Simulation summary

[DFT (r2SCAN)] Ba4Zr3PbO12 (space group Im-3m), +0.8% uniaxial strain along [111]: volume per atom = 15.1 Å³ per atom
[DFT (LDA)] Mo2IrRh (space group P4/mmm): volume per atom = 14.2 Å³ per atom